Computed values

LC-ωPBE-D3(BJ)/SMD//B3LYP-D4 run on aqueous Hf(OH)3-OHf(OH)3 + H3PO4 reaction (Hf–O cleavage, HfO2 cluster model), no further explicit waters, etchant at 1 mol/L, a path on which the metal first binds the new group (remark: this method missed its lab check; includes the metal's uptake of water; the metal may hold too few waters; forms with a further bridge, which can be much lower, were left out) finished: G_rel of the 5th TS (Hf-O bond scission, T = 25 °C, referenced to separated reactants) = -41.3 kJ/mol, ΔG_PC relative to isolated reactants (T = 25 °C) = -50.2 kJ/mol